Computed values

With r2SCAN, we obtain for oxygen vacancy in a metal-insulator-metal structure with amorphous Al2O3 and W(110) electrodes (5.8 angstrom from the electrode's outer atomic plane at interface no. 1, inside non-crystalline Al2O3, bonding partners 4 Al, 8.8×10¹³ per square centimetre) (remark: one site in one model; another charge is nearly as low) a nearest Al-Al distance spanning the vacancy of 2.55 angstrom.